Calculated properties

PtZnSn (F-43m) (wavelength: 633, thickness: 10) was studied in r²SCAN, where its CIE 1976 a,b chroma equals 39, its planar-surface αs equals 23 %, its VLT of a 10 nm film equals 57 % and its photon-energy span of the hyperbolic band equals 0.00 eV. Within r²SCAN, CuNbO3 (R3c, #161) is found to have a formation energy per atom of -2.1 eV per atom. Within r²SCAN, HfCu2Si2 (I4/mmm) is found to have a formation energy per atom of -0.4 eV per atom. Within r²SCAN, KInH3 (Pm-3m, #221) is found to have a calculated bandgap energy of 0.0 eV. Within r²SCAN, BaRh4Sn6 (P-6m2, #187) is found to have a planar-surface αs of 42 %, a localized surface plasmon resonance quality factor −ε1/ε2 at 633 nm of 0.03, a R(633 nm) of 50 %, a visible light transmission (VLT) at 10 nm film thickness of 31 %, a reflectance contrast between polarisations at 633 nm of 5 points and an average interband ε2 from 800 to 2500 nm of 45.3. BaAuH3 (Pm-3m, #221) was studied in r²SCAN, where its magnetic moment equals 0.0 μB/atom. Ba2Hg2Zn (Immm) was studied in r²SCAN+rVV10, where its formation energy per atom equals -0.4 eV per atom. Sr2UN3Br (P6_3/mmc, #194) was studied in r²SCAN, where its formation energy per atom equals -1.7 eV per atom.